DFT results

Task: estimate the DFT (PBEsol) result for a film with its surfaces parallel to the (100) planes of CaRuP (thickness ≈ 12 Å, indices referred to the ordered cell, La substituted for the outermost Ca).
Answer: work function Φ 2.9 eV

Q: What does HISS+SOC give for RbScTe2 [P63/mmc]?
A: The calculated VBM–CBM gap is 1.7 eV.

Q: What does hybrid DFT (HSE06) give for ScCu9In2 [C2/m, #12]?
A: The mean density of states in a window of roughly ±0.4 eV centred on EF is 0.393 states/eV per atom.

Task: estimate the TM result for neutral V_F in Au4FBr3 [Cmm2, #35] (supercell size: 32 atoms, reference: pure elements) (remark: doubtful: it includes the strain energy of another functional's geometry).
Answer: formation energy 2.9 eV